formula  space group  theory  heat of formation [eV atom⁻¹]
Ta6Cd3Ag  No. 38  PET-OMAD-S (machine-learned potential)  0.1